Simulation summary

Formula  Symmetry  Case  Theory  Remark  Result
Nb_4 on unpassivated Si(100) p(2×2) (buckled-dimer reconstruction)  -  lowest form found, unreacted with the surface  DFT (PBEsol)  the same calculation in r2SCAN+rVV10 missed its lab check; an atom lies within the surface; may include a change of the surface itself; rests on an intact structure that is metastable against reacting with the surface; a cluster fell apart in this method; the flat form isn't level  splitting energy into 2-atom + 2-atom adsorbed clusters 2.31 eV
atomic Cl adsorbed on Si-terminated NiSi2(111) precovered with 15.6 Si per nm²  -  1.15 nm² cell  rev-vdW-DF2  -  nearest surface Si distance from adsorbate Cl 2.11 angstrom
cubic diamond (C)  -  substitutional zinc impurity, neutral, 2 unpaired electrons, 1e20 defects/cm³  r²SCAN + T-matrix and Boltzmann transport  this method missed its lab check; leaves out scattering by the defect's spin or reorientation; rough, as its spin state depends on the k-points  lattice contribution to the thermal conductivity at 200 K 339 W/(m·K); lattice contribution to the thermal conductivity at 400 K 332 W/(m·K); lattice contribution to the thermal conductivity at 600 K 330 W/(m·K)
Zr-site Sb in amorphous ZrB₂  -  mean over sites  RPBE on r²SCAN geometries  not checked against measurements; a learned potential made the glass; sites were chosen for an easy hop of the host's atom  activation barrier for a jump into an adjacent vacant Zr site 0.97 eV
hydroxyl-covered (0001) face of alpha-Al₂O₃ bearing 15.3 bridged OH groups per square nanometre  -  O atom (in C5CrO5; bonded to C; 5.4 Å above the adsorbate-free surface's top heavy atom) of the adsorbed product of the step Cr(CO)6 → Cr(CO)5* + CO, coverage 0.73 per nm²  PBEsol ΔSCF on r²SCAN+rVV10 geometries  its lab check passed, but had no case like this; the product may have lower forms  EB(O 1s) (adsorbate-free surface E_vac = 0, calibrated to one experimental line) 537.35 eV; O 1s binding energy shift relative to the substrate peak 3.01 eV
elementary reaction SiI₂N(CH₃)₂* → N(CH₃)₂* + SiI₂* on the Sc–Si termination of ScSi(010) (indices for a cell with c < a < b)  -  -  RPBE//rev-vdW-DF2  a reactant or product has no intact minimum; further bonds break past the saddle  Ea from the adsorbed reactant 0.67 eV
Al(CH3CH(CH2)CH3)3 adsorbed on Al/Sc-terminated Al3Sc(111) precovered with 15.3 Al per nm²  -  2.03 nm² cell  RPBE//rev-vdW-DF2  the same calculation in rev-vdW-DF2 missed its lab check on clean surfaces; the surface itself rearranges; an adsorbed state may be short-lived  E_ads (negative if bound) 0.27 eV; adsorption energy difference from the bare surface (positive if weaker) -0.10 eV
hexagonal BN  -  silicon substituting for boron next to aluminum substituting for boron, at the measured lattice, charge 0, spin 1/2, about C1 symmetry, nucleus: B with 3 N at 1.43 to 1.46 Å, 2.62 Å from the atom with the most spin  HSE06 hybrid DFT  in a test radical the isotropic part was over 25% off the all-electron value  a_iso(¹¹B) -1.59 MHz; ¹¹B anisotropic hyperfine constant b (A∥ = a + 2b) 0.61 MHz
a regular C-C bond with added S near the interface of SiO2 on the polar faces of 4H-SiC (model 4)  -  1.1 Å into the 4H-SiC from interface 1, the Si face, (0001), of 4H-SiC against SiO2  HSE06 hybrid DFT  one site in one model; not checked against measurements  Eb(S) at constant q = -1 (vs. free S atom, Eb > 0 means bound) 1.48 eV; Eb(S) at constant q = -2 (vs. free S atom, Eb > 0 means bound) 1.64 eV
ordered Mg₀.₅Zn₀.₅Se  P-4m2  tantalum substituting for zinc, an ordered alloy, in the growth that favours it most, with chemical potentials relative to the elements of -0.11 eV for Ta and -0.21 eV for Zn  r²SCAN+rVV10 with HSE06 band edges  the defect may not keep this charge in a larger cell; not checked against measurements  formation energy at the VBM for charge state -2 9.89 eV
Co(0001) with its terrace covered by 10.7 F per nm²  -  etch step *CoF + *F → CoF2(g) (the Co is an adatom, and takes F from the terrace), 0.84 nm² cell  r²SCAN+rVV10  not checked against measurements; the open-shell product is less sure  reaction energy with the separated products as the final state 1.80 eV; desorption energy of the volatile product 2.20 eV; desorption energy of the gaseous product from its lowest adsorbed form found 2.31 eV
amorphous HfO₂ bearing 6.7 OH groups per square nanometer  -  N atom (bonded to 2 C and Si, and to Hf of the surface) of intact adsorbed SiH2(NMe2)2, coverage 0.84 per nm²  HSE06 ΔSCF on r²SCAN+rVV10 geometries  not checked against measurements; one small patch, and a learned potential made the glass  core-level N 1s binding-energy shift (relative to N bonded to 2 C and Si in gaseous SiH2(NMe2)2) -0.42 eV
reaction Ni(CH2CHCH)* → Ni* + CH2CHCH* on Ni/Si-terminated NiSi(010) (axes b < a < c)  -  -  optB88-vdW//rev-vdW-DF2  the same calculation in rev-vdW-DF2 missed its lab check  Ea from the adsorbed reactant 0.78 eV
adsorbate-free anatase TiO₂(101)  -  ordered monolayer of the carboxylic acid C13H23F3O2 (R-COOH → RCOO* + H*, R = 12,12,12-trifluorododecyl, H* on a surface anion)  r²SCAN+rVV10 on rev-vdW-DF2 geometries  not checked against measurements; a small difference, which magnifies errors; at one density or more, protons moved, so the layer isn't quite the equation's product  energy change per molecule added on taking the packing density from 3.45 to 3.88 per nm² (negative if energy is released) -2.5 eV
reaction CH₂C(O)CHC(CH₂)O* + O* → CH₂C(O)CHC(CH)O* + OH* on the Rh(100) surface  -  -  r²SCAN+rVV10//rev-vdW-DF2  the same calculation in rev-vdW-DF2 missed its lab check  reaction barrier referenced to the separately adsorbed reactants 1.37 eV
IrSi (iridium silicide)  Pnma  MnP-type structure, axes b < a < c, in shear on (100) along [010], other stresses relaxed  r2SCAN meta-GGA  -  separation of the iridium–silicon neighbours most extended by the load when sheared to 0% strain 2.554 angstrom; separation of the iridium–silicon neighbours most extended by the load when sheared to 1.4% strain 2.576 angstrom; separation of the iridium–silicon neighbours most extended by the load when sheared to 3.5% strain 2.616 angstrom; separation of the iridium–silicon neighbours most extended by the load when sheared to 7% strain 2.699 angstrom; separation of the iridium–silicon neighbours most extended by the load when sheared to 10.5% strain 2.804 angstrom; separation of the iridium–silicon neighbours most extended by the load when sheared to 12.2% strain 2.863 angstrom
amorphous Ga-Zn-O with Ga:Zn = 1:5  -  O atom (neighbours Ga at 1.79 Å (which has 4 O), Zn at 1.92 Å (3 O), Zn at 1.93 Å (4 O); 2.71 Å from the defect) at an O vacancy (charge 0; the missing O was bonded to 1 Ga and 2 Zn; nearest metals Ga at 1.6 Å, Zn at 1.6 Å, Zn at 1.7 Å, Zn at 3.2 Å and Ga at 3.3 Å), 1 eV broadening, energy scale calibrated to ZnO's measured peak  r²SCAN with half a core hole  not checked against measurements; a learned potential made the glass  O K-edge XAS peak cross-section (1st of 2 peaks) 1.30 Mb; maximum cross-section σ_max of O K-edge absorption peak 2 of 2 0.67 Mb
Ge(100)-2×1 surface saturated with H–Ge–Ge–OH dimers, all oriented the same way within a row  -  surface Ge atom (bonded to O and 2 Ge, and to O of the adsorbate; 1.6 Å below the adsorbate-free surface's top heavy atom) beside reacted N2O (split into N2 (with no bond to the surface) and O (on Ge)), coverage 0.78 per nm²  r²SCAN on r²SCAN+rVV10 geometries  other products may be lower  Bader atomic charge q(Ge) in the electronic ground state 1.24 e; final-state Bader charge of Ge, including the core-hole charge 1.16 e
gaseous W(CO)4(SMe2)  -  name: tetracarbonyl(dimethyl sulfide)tungsten  binary-encounter-Bethe (BEB) theory on G0W0 levels//ωB97X-D3(BJ)  not checked against measurements  Maxwellian electron-impact ionization rate coefficient at Te = 2 eV 1.8e-15 m³/s; Maxwellian electron-impact ionization rate coefficient at Te = 3 eV 9.6e-15 m³/s; Maxwellian electron-impact ionization rate coefficient at Te = 5 eV 4.7e-14 m³/s; Maxwellian electron-impact ionization rate coefficient at Te = 10 eV 2.1e-13 m³/s
cubic Y₂O₃  Ia-3  zinc substituting for yttrium, on the Y site with 6 O neighbours at a mean 2.28 Å, net spin 3 μB at charge +2 and 2 μB at charge +1, in a metastable form at charge +1  HSE06 hybrid DFT  the same atoms are lower as another defect; the spin is unsure; the host itself traps this carrier about as well  (+2/+1) double donor level above the valence band 0.48 eV; (+2/+1) double donor level below the conduction band 5.18 eV
amorphous 3:1:1 indium-gallium-zinc oxide  -  In atom (bonded to 5 O; to 4 O without the defect; 2.99 Å from the defect) at interstitial H (charge -1; as a hydroxyl; nearest metals Ga at 2.4 Å, Ga at 2.4 Å, In at 3.0 Å, In at 3.0 Å and Zn at 3.3 Å)  r2SCAN meta-GGA  such values missed their lab check, which had only other elements; a learned potential made the glass; metals trap two of the electrons, and in HSE06 such forms are almost never as stable as charge +1; includes a lasting rearrangement of the glass  ¹¹⁵In C_Q -253 MHz; EFG asymmetry parameter η 0.82
MoN  Pnma  Ar trapped at a vacancy of Mo, Ar next to 6 N and 8 Mo  r2SCAN meta-GGA  -  shortest argon-nitrogen distance 2.42 angstrom; shortest argon-molybdenum distance 2.74 angstrom; Ar offset from the closest perfect-lattice Mo position (a vacancy) 0.15 angstrom
aqueous cleavage of the Si-O bond of Si(CH3)(OCH3)(CH2OC(O)(C(CH3)(=CH2)))-OCH3 by acid hydrolysis with H3O⁺  -  3 further explicit waters, etchant at 1 mol/L, associative path  r²SCAN-D4/SMD//B3LYP-D4  this method missed its lab check  relative Gibbs energy of the post-reaction complex (25 °C, separated reactants as zero) 14.7 kJ mol⁻¹
reaction Ru(chd)(CO)3(g) + 4/3 O3(g) → Ru(s) + C6H6(g) + 3 CO2(g) + H2O(g)  -  chd: 1,3-cyclohexadiene  r²SCAN+rVV10//rev-vdW-DF2  this method missed its lab check, putting depositions too far uphill  ΔE_rxn (electronic) -11.69 eV; free energy change of the reaction at 200 °C, 1 bar of each gas -13.22 eV; free energy change of the reaction at 300 °C, 1 bar of each gas -13.55 eV; free energy change of the reaction at 400 °C, 1 bar of each gas -13.87 eV
reaction Al(N(CH3)2)3* → Al(N(CH3)2)2* + N(CH3)2* on Al/Ni-terminated NiAl(110) precovered with 1.2 iPr-dad per nm²  -  1.64 nm² cell, iPr-dad: 1,4-diisopropyl-1,4-diazabutadiene  harmonic transition-state theory on RPBE//rev-vdW-DF2  may be too fast, as any rise to the separated fragments isn't counted; the reactant is unbound in this method, so this means little  log10 k_fwd (s⁻¹) at 200 °C 2.8; log10 k_fwd (s⁻¹) at 300 °C 4.6; log10 k_fwd (s⁻¹) at 400 °C 5.9
a bilayer of GaSe-type Ga2SSe (S-Ga-Ga-Se from the bottom) on PtSe2 in AbC AccA stacking  -  sites lettered from the bottom, anions in capitals, strained to a common lattice  HSE06-D3(BJ) on r²SCAN+rVV10 geometries  not checked against measurements  change in electrostatic potential from the bottom vacuum to the top vacuum 329.2 mV
gaseous NiCl(tmeda)  -  name: chloro(tetramethylethylenediamine)nickel  ωB97M-V//ωB97X-D3(BJ)  not checked against measurements  adiabatic ionization potential 6.06 eV
elementary step Mo(acac)3* → Mo(CH₃C(O)CC(CH₃)O)(acac)2* + H* on Mo(110) with 14.3 Zn nm⁻² preadsorbed  -  1.75 nm² cell, acac: acetylacetonate  harmonic transition-state theory on r²SCAN+rVV10//rev-vdW-DF2  the same calculation in rev-vdW-DF2 missed its lab check on clean surfaces' barriers; may be too fast, as any rise to the separated fragments isn't counted  log10 k_fwd (s⁻¹) at 200 °C -8.9; log10 k_fwd (s⁻¹) at 300 °C -5.4; log10 k_fwd (s⁻¹) at 400 °C -2.9; log₁₀ of the surface reaction probability per collision from the gas phase at 300 °C -18.5
wurtzite ZnO  P63mc  Al on Zn's site next to Cu on Zn's site, charge 0, C1 symmetry, local vibrational mode: the highest of 7, mainly a stretch of O-Al  RPBE at r²SCAN's lattice  its lab check passed, but had no case like this; the structure may be metastable in r2SCAN  harm. freq. 745 cm^-1
baddeleyite (ZrO₂)  -  strontium substituting for zirconium next to carbon substituting for oxygen, charge 0, on the O site with 3 Zr at 2.05 to 2.16 Å  r2SCAN meta-GGA  such values missed their lab check  initial-state shift in O 1s core-electron binding energy (ΔCEBE) from its perfect-crystal value, for a single atom 3.1 Å from the defect center 0.24 eV; O 1s binding energy shift from the defect-free crystal in the initial-state approximation, for one atom 3.2 Å from the defect centre (lower value of 2 site types at this distance) -0.43 eV; initial-state O 1s core-level binding energy shift relative to the pristine crystal for an atom 3.2 Å from the defect center (higher value of 2 inequivalent site types at that distance) -0.34 eV; initial-state O 1s core-level shift (CLS) in binding energy vs. pristine bulk, mean over 2 atoms 3.8 Å from the defect centre -0.51 eV
adsorbed Nb monomer at a type-B step (triangular microfacet) on Ti(0001)  -  -  transition-state theory on r²SCAN+rVV10 with PBEsol's prefactor  this method missed its lab check on barriers; the adatom is metastable, as it's lower once it enters or rearranges the surface  rate constant k(25 °C) per path for descent of the step by hopping 2.4e-13 s⁻¹; rate constant k(100 °C) per path for descent of the step by hopping 2.3e-08 s⁻¹; rate constant k(250 °C) per path for descent of the step by hopping 0.011 s⁻¹; rate constant k(400 °C) per path for descent of the step by hopping 16 s⁻¹
β-Si₃N₄  -  carbon substituting for silicon next to carbon substituting for silicon, net spin 1 μB at charge +1 and 0 μB at charge 0, in a metastable form at charge 0  r2SCAN meta-GGA  the pair isn't bound at some charges; such values missed their lab check  effective vibrational quantum ħΩ at charge +1 along the generalized coordinate Q between charge states +1 and 0 75 meV; relaxation energy in charge state 0, from the equilibrium geometry of charge state +1 0.99 eV; Huang–Rhys factor in charge state 0, starting from the geometry of charge state +1 11; effective vibrational quantum ħΩ at charge 0 along the generalized coordinate Q between charge states +1 and 0 83 meV; emission linewidth at 0 K for electron capture by the +1 charge state 0.69 eV